Q: What does r²SCAN with half a core hole give for an O atom (neighbours Zn at 1.94 Å (which has 5 O), In at 2.10 Å (6 O), In at 2.14 Å (6 O), In at 2.28 Å (5 O)) in amorphous In-Zn-O with In:Zn = 1:2 (defect-free, quenched sample 5, 1 eV broadening, energy scale calibrated to ZnO's measured peak) (remark: such values missed their lab check; a learned potential made the glass)?
A: The onset of the O K-edge absorption (where the cross-section reaches 0.25 Mb) is 531.61 eV, the centroid of the O K-edge absorption (over 528 to 548 eV) is 538.73 eV, the peak energy of the O K-edge absorption (1st of 3 peaks) is 533.5 eV, the peak energy of the O K-edge absorption (2nd of 3 peaks) is 538.1 eV and the peak energy of the O K-edge absorption (3rd of 3 peaks) is 540.1 eV.

Q: What does r²SCAN with a full core hole give for a hydroxyl's O at interstitial H (charge +1) in non-crystalline InGaZnO4 formed by cooling at 270 kelvin per picosecond (remark: such values missed their lab check; a learned potential made the glass; some sites include a lasting rearrangement of the glass)?
A: The onset of the O K-edge absorption (where the cross-section reaches 0.25 Mb, with 1 eV broadening, calibrated to ZnO's measured peak, mean over 36 sites) is 533.52 eV, the onset of the O K-edge absorption (where the cross-section reaches 0.25 Mb, with 1 eV broadening, calibrated to ZnO's measured peak, lowest of 36 sites) is 532.70 eV, the onset of the O K-edge absorption (where the cross-section reaches 0.25 Mb, with 1 eV broadening, calibrated to ZnO's measured peak, highest of 36 sites) is 534.27 eV, the scatter (1σ) of the onset of the O K-edge absorption (over 36 sites) is 0.41 eV, the onset of the O K-edge absorption (where the cross-section reaches 0.25 Mb, with 1 eV broadening, calibrated to ZnO's measured peak, mean over the 7 sites where it's bonded to 2 In and 1 Zn) is 533.19 eV and the onset of the O K-edge absorption (where the cross-section reaches 0.25 Mb, with 1 eV broadening, calibrated to ZnO's measured peak, mean over the 4 sites where it's bonded to 1 In and 1 Ga) is 533.62 eV.

Q: What does LAK with a full core hole on r²SCAN geometries give for an O atom (neighbours Ga at 1.86 Å (which has 4 O), In at 2.13 Å (5 O), In at 2.14 Å (6 O); 3.25 Å from the defect) at an O vacancy (charge +2; the missing O was bonded to 2 In and 1 Ga; nearest metals In at 2.1 Å, In at 2.4 Å, Ga at 2.8 Å, Ga at 3.1 Å and Zn at 3.3 Å) in amorphous In-Ga-Zn oxide (In:Ga:Zn = 2:3:1) (1 eV broadening, energy scale calibrated to ZnO's measured peak) (remark: such values missed their lab check; a learned potential made the glass; includes a lasting rearrangement of the glass)?
A: The onset of the O K-edge absorption (where the cross-section reaches 0.25 Mb) is 531.69 eV, the centroid of the O K-edge absorption (over 528 to 548 eV) is 538.53 eV, the peak energy of the O K-edge absorption (1st of 3 peaks) is 533.2 eV, the peak energy of the O K-edge absorption (2nd of 3 peaks) is 537.1 eV and the peak energy of the O K-edge absorption (3rd of 3 peaks) is 544.3 eV.

Q: What does r²SCAN with half a core hole give for a hydroxyl's O at interstitial H (charge +1) in amorphous Ga-Zn-O with Ga:Zn = 5:1 (remark: such values missed their lab check; a learned potential made the glass; some sites include a lasting rearrangement of the glass)?
A: The onset of the O K-edge absorption (where the cross-section reaches 0.25 Mb, with 1 eV broadening, calibrated to ZnO's measured peak, mean over the 4 sites where it's bonded to 1 Ga and 1 Zn) is 533.98 eV, the centroid of the O K-edge absorption (over 528 to 548 eV, with 1 eV broadening, calibrated to ZnO's measured peak, mean over 33 sites) is 540.52 eV, the centroid of the O K-edge absorption (over 528 to 548 eV, with 1 eV broadening, calibrated to ZnO's measured peak, lowest of 33 sites) is 539.92 eV, the centroid of the O K-edge absorption (over 528 to 548 eV, with 1 eV broadening, calibrated to ZnO's measured peak, highest of 33 sites) is 540.96 eV, the scatter (1σ) of the centroid of the O K-edge absorption (over 33 sites) is 0.28 eV and the centroid of the O K-edge absorption (over 528 to 548 eV, with 1 eV broadening, calibrated to ZnO's measured peak, mean over the 24 sites where it's bonded to 2 Ga) is 540.60 eV.

Q: What does r²SCAN with half a core hole give for an O atom (neighbours Zn at 2.07 Å (which has 4 O), In at 2.20 Å (5 O), In at 2.21 Å (6 O), In at 2.27 Å (5 O)) in amorphous In-Zn oxide (In:Zn = 5:1) (defect-free, quenched sample 3, 1 eV broadening, energy scale calibrated to ZnO's measured peak) (remark: such values missed their lab check; a learned potential made the glass)?
A: The onset of the O K-edge absorption (where the cross-section reaches 0.25 Mb) is 531.29 eV, the centroid of the O K-edge absorption (over 528 to 548 eV) is 538.13 eV, the peak energy of the O K-edge absorption (1st of 3 peaks) is 532.9 eV, the peak energy of the O K-edge absorption (2nd of 3 peaks) is 535.5 eV and the peak energy of the O K-edge absorption (3rd of 3 peaks) is 538.2 eV.